Computed values

At the r2SCAN level, KNaTiO3 (potassium sodium titanium oxide) in No. 15 shows a shear modulus of elasticity of 30 GPa and a Young's modulus E of 79 GPa.